r²SCAN run on tungsten oxide WO₃ in P2₁2₁2₁ (remark: signs depend on the cell's orientation) finished: piezoelectric constant d14 = 5.7 pC/N, piezoelectric constant d25 = -3.2 pC/N, piezoelectric constant d36 = 1.5 pC/N
r2SCAN+U and HSE06 run on MgSc2VO6 in P1 (remark: signs depend on the cell's orientation) finished: piezoelectric constant d31 = 1.1 pC/N, piezoelectric constant d32 = 0.2 pC/N, piezoelectric constant d33 = 5.6 pC/N, piezoelectric constant d34 = -2.3 pC/N, piezoelectric constant d35 = -4.4 pC/N, piezoelectric constant d36 = -3.7 pC/N
r²SCAN run on Mg2CdZn2S5 in I-4m2 (remark: signs depend on the cell's orientation) finished: piezoelectric constant d15 = -8.5 pC/N, piezoelectric constant d31 = -2.9 pC/N
r²SCAN run on SrCaNF in R3m (remark: signs depend on the cell's orientation) finished: piezoelectric constant d15 = 35.2 pC/N, piezoelectric constant d22 = 5.2 pC/N, piezoelectric constant d31 = 0.6 pC/N, piezoelectric constant d33 = -0.8 pC/N